Simulation summary

Crystal  Space group  System  Method  Result
FeCl2  R-3m  2D slab, 4 layers  rev-vdW-DF2  average nearest-neighbor distance 2.449 angstrom; thickness between the outermost atoms 20.52 angstrom; mean spacing of neighbouring layers 5.899 angstrom
HfTiSi4  Amm2  (010) surface, 7.2 Å film  DFT (PBEsol)  average nearest-neighbor distance 2.486 angstrom; slab thickness between the outermost nuclei 5.952 angstrom; shortest interatomic distance d_min 2.374 angstrom
Pb5S3Se2  R-3m  (11-20)-oriented surface, 6.3 Å film  DFT (PBEsol)  average nearest-neighbor distance 2.780 angstrom; slab thickness between the outermost nuclei 4.162 angstrom; shortest interatomic distance d_min 2.626 angstrom
LiLaVO4  P4/nmm  (100)-oriented surface, 7.6 Å film  DFT (PBE)  average nearest-neighbor distance 2.005 angstrom; slab thickness between the outermost nuclei 6.109 angstrom; shortest interatomic distance d_min 1.732 angstrom
YFe2B2  I4/mmm  (100) surface, 3.6 Å film  DFT (PBE)  average nearest-neighbor distance 2.018 angstrom; slab thickness between the outermost nuclei 2.741 angstrom; shortest interatomic distance d_min 1.718 angstrom
NaCoF4  Cmmm  (010)-oriented surface, 14.2 Å film  DFT (PBEsol)  average nearest-neighbor distance 1.957 angstrom; slab thickness between the outermost nuclei 13.39 angstrom; shortest interatomic distance d_min 1.816 angstrom
half-Heusler ZrCoSb  F-43m  (110)-oriented surface, 6.5 Å film  r2SCAN meta-GGA  average nearest-neighbor distance 2.533 angstrom; slab thickness between the outermost nuclei 4.554 angstrom; shortest interatomic distance d_min 2.458 angstrom
TaNbTe8  P422  (100) surface, 6.6 Å film  DFT (PBE)  average nearest-neighbor distance 2.892 angstrom; slab thickness between the outermost nuclei 4.346 angstrom; shortest interatomic distance d_min 2.864 angstrom
Cd2ZnTe3  P3m1  (11-20)-oriented surface, 4.5 Å film  DFT (PBEsol)  average nearest-neighbor distance 2.647 angstrom; slab thickness between the outermost nuclei 2.902 angstrom; shortest interatomic distance d_min 2.554 angstrom
ZrS2  P21/c  (010)-oriented surface, 12.7 Å film  DFT (PBEsol)  average nearest-neighbor distance 2.469 angstrom; slab thickness between the outermost nuclei 11.39 angstrom; shortest interatomic distance d_min 2.338 angstrom
Bi-I  -  (0001)-oriented surface, 11.5 Å film  DFT-LDA  average nearest-neighbor distance 3.049 angstrom; slab thickness between the outermost nuclei 9.358 angstrom; shortest interatomic distance d_min 3.048 angstrom
Zr2Sn2SSe7  Cm  sheet, 2 layers  PBE+D3(BJ)  average nearest-neighbor distance 2.651 angstrom; thickness between the outermost atoms 9.317 angstrom; mean spacing of neighbouring layers 6.064 angstrom
PbCl2-type ThS2  Pnma  (001) surface, 8.6 Å film  DFT (PBEsol)  average nearest-neighbor distance 2.759 angstrom; slab thickness between the outermost nuclei 8.558 angstrom; shortest interatomic distance d_min 2.758 angstrom
InAlNSb  P3m1  (11-20)-oriented surface, 5.8 Å film  DFT (PBEsol)  average nearest-neighbor distance 2.099 angstrom; slab thickness between the outermost nuclei 4.959 angstrom; shortest interatomic distance d_min 1.799 angstrom
rock-salt PbSe  Fm-3m  (001)-oriented surface, 9.3 Å film  DFT (PBE)  average nearest-neighbor distance 3.012 angstrom; slab thickness between the outermost nuclei 6.098 angstrom; shortest interatomic distance d_min 2.975 angstrom
MoSn2S6  R-3  2D slab, 1 layer  rev-vdW-DF2  average nearest-neighbor distance 2.466 angstrom; thickness between the outermost atoms 2.825 angstrom; lattice parameter a 6.362 angstrom
Ga3Al2As5  Cm  (010) surface, 4.0 Å film  DFT (PBEsol)  average nearest-neighbor distance 2.407 angstrom; slab thickness between the outermost nuclei 2.551 angstrom; shortest interatomic distance d_min 2.400 angstrom
β-Ge3N4  -  (0001)-oriented surface, 6.2 Å film  DFT (PBE)  average nearest-neighbor distance 1.811 angstrom; slab thickness between the outermost nuclei 5.328 angstrom; shortest interatomic distance d_min 1.761 angstrom
L10 PdPt  P4/mmm  (110)-oriented surface, 5.8 Å film  r2SCAN meta-GGA  average nearest-neighbor distance 2.718 angstrom; slab thickness between the outermost nuclei 4.050 angstrom; shortest interatomic distance d_min 2.686 angstrom
rock-salt ZrN  -  (001)-oriented surface, 6.9 Å film  DFT (PBE)  average nearest-neighbor distance 2.226 angstrom; slab thickness between the outermost nuclei 4.727 angstrom; shortest interatomic distance d_min 2.155 angstrom
HfNiSi2  Pmn21  (100)-oriented surface, 3.8 Å film  DFT (PBEsol)  average nearest-neighbor distance 2.385 angstrom; slab thickness between the outermost nuclei 2.299 angstrom; shortest interatomic distance d_min 2.277 angstrom
CaGe  -  (001)-oriented film, about 8 Å thick, with La for the outermost Ca  DFT-LDA  average nearest-neighbor distance 2.787 angstrom; thickness between the outermost atoms 6.210 angstrom; separation between a replacement atom and the closest atom in the rest of the thin film 3.080 angstrom
monoclinic HfO2  -  (001)-oriented surface, 7.9 Å film  DFT (PBE)  average nearest-neighbor distance 1.998 angstrom; slab thickness between the outermost nuclei 7.284 angstrom; shortest interatomic distance d_min 1.975 angstrom
β-BaCu2S2  -  (100)-oriented surface, 3.9 Å film  DFT (PBEsol)  average nearest-neighbor distance 2.351 angstrom; slab thickness between the outermost nuclei 4.283 angstrom; shortest interatomic distance d_min 2.195 angstrom
BaLi2GeS4  I-42m  (100) surface, 6.7 Å film  r2SCAN meta-GGA  average nearest-neighbor distance 2.376 angstrom; slab thickness between the outermost nuclei 6.042 angstrom; shortest interatomic distance d_min 2.188 angstrom
RbAuS  -  (100) film, about 10 Å thick, with Hg for the outermost Au  DFT (PBEsol)  average nearest-neighbor distance 2.793 angstrom; separation between a replacement atom and the closest atom in the rest of the thin film 2.666 angstrom
Hg2MgS2Se  I-4m2  (100)-oriented surface, 8.4 Å film  DFT (PBEsol)  average nearest-neighbor distance 2.478 angstrom; slab thickness between the outermost nuclei 6.813 angstrom; shortest interatomic distance d_min 2.402 angstrom
Mg2PtSi  -  (10-10) film, about 7 Å thick (on the ordered crystal's own axes), with Cd for the outermost Mg  DFT (PBEsol)  average nearest-neighbor distance 2.563 angstrom; thickness between the outermost atoms 7.154 angstrom; separation between a replacement atom and the closest atom in the rest of the thin film 2.866 angstrom
InS  Pnnm  (010)-oriented surface, 21.4 Å film  DFT (PBE)  average nearest-neighbor distance 2.561 angstrom; slab thickness between the outermost nuclei 18.61 angstrom; shortest interatomic distance d_min 2.541 angstrom
ScTaGa2Si2  C2  (100)-oriented surface, 4.5 Å film  DFT (PBE)  average nearest-neighbor distance 2.623 angstrom; slab thickness between the outermost nuclei 3.096 angstrom; shortest interatomic distance d_min 2.577 angstrom
CrPI  R3m  2D slab, 1 layer  rev-vdW-DF2  average nearest-neighbor distance 2.505 angstrom; thickness between the outermost atoms 3.072 angstrom; lattice parameter a 3.569 angstrom
CuAu2  C2/c  (001)-oriented surface, 9.1 Å film  DFT (PBEsol)  average nearest-neighbor distance 2.695 angstrom; slab thickness between the outermost nuclei 6.915 angstrom; shortest interatomic distance d_min 2.671 angstrom